Simulation summary

## rhombohedral SnRbP (space group R3m)
PBEsol results
remark: doubtful
orientationally averaged electronic relative permittivity εr,∞: 9.321
direction-averaged lattice contribution to the thermal conductivity at room temperature: 3.478 W/(m K)
lattice thermal conductivity κ⊥ (normal to c) at room temperature: 4.101 W/(m K)
lattice thermal conductivity in the c direction at room temperature: 2.233 W/(m K)
isotopically pure lattice thermal conductivity κ_pure at room temperature, averaged over x, y and z: 3.591 W/(m K)
n∞ (orientational average): 3.053

## tetragonal InLaN (space group P4/nmm)
PBEsol results
remark: without LO-TO splitting
ω_max(Γ): 479 cm⁻¹

## rhombohedral MoVTa₂C₄ (space group R3m)
SevenNet-l3i5 (machine-learned potential) results
E_form: -0.4 eV atom⁻¹

## triclinic LuK₃BrCl₅ (space group P1)
r2SCAN results
E_form: -2.4 eV atom⁻¹

## trigonal Zn₃S₂Te (space group P3m1)
Stillinger-Weber (force field) results
bulk modulus B: 106 GPa

## tetragonal ordered Na₀.₅Li₀.₅Br (space group P4/mmm)
r2SCAN results
enthalpy of mixing ΔH_mix from the Fm3̄m end members NaBr and LiBr: 25.42 meV per atom

## Ti8Zn3Pt (space group C2/m)
r2SCAN results
cell volume per atom: 16 Å3/atom

## orthorhombic BaSi₂
rev-vdW-DF2 results
calculated energy gap: 0.9 eV
observed: band gap = 1.3 eV (orthorhombic BaSi2 type, 300 K, indirect)

## tetragonal Al₄NPSbAs (space group I4̄)
MN15-L results
orientationally averaged effective hole mass (harmonic average): 0.832 m_0

## Nowotny–Juza ZnLiP
ωB97X results
calculated lowest direct band-gap energy E_dir: 7.121 eV

## C49 HfGe₂, +1.5% biaxial strain in the (001) plane
PET-MAD-S 1.6 (machine-learned potential) results
frequency of the lowest Γ-point optical mode (negative values denote imaginary frequencies): 67.54 cm⁻¹

## monoclinic Ga₃InCo₂Fe (space group C2/m)
PBEsol results
remark: doubtful
density of states N(E) averaged over approximately EF ± 0.4 eV: 0.551 states/eV per atom
DOS spin polarization near EF: -8.06 %
max. atomic spin moment ms: 0.793 μ_B
enthalpy of mixing ΔH_mix from the I4/mmm end members FeCo₂In₄ and FeCo₂Ga₄: 52.49 meV per atom